| formula | case | theory | remark | energy of the slab's highest occupied state with respect to vacuum after reaction and desorption of any gaseous byproduct [eV] | slab LUMO energy relative to vacuum after the reaction step (any gaseous product removed) [eV] | difference in surface-normal dipole per cell, reacted surface without any gaseous product minus the step's starting surface (positive towards the vacuum) [e Å] |
|---|---|---|---|---|---|---|
| α-cristobalite SiO2(101) with 4.9 single silanols per nm² | reaction O-Si(SiCl3)Cl2* + H2O → O-SiCl2(OH)* + SiHCl3 (co-reactant's ligand exchange; following O-H* + Si2Cl6 → O-Si(SiCl3)Cl2* + HCl; the grafted Si is bonded to one O of the surface; SiCl3 = trichlorosilyl), 1.63 nm² cell | r2SCAN+rVV10 | other bonds change too | -7.74 | -1.18 | 0.43 |